Computed values

| crystal | symmetry | case | functional | result |
|---|---|---|---|---|
| L10 CoPd | - | - | revPBE | volume 13.7 Å³ per atom |
| Al3P2As | P3m1 | neutral Al-on-P antisite (site 2 of 2), under -1.2% of biaxial strain in the (0001) plane ({111} on the underlying cubic axes), 24-atom cell | rSCAN | calculated gap between filled and empty levels 0.000 eV |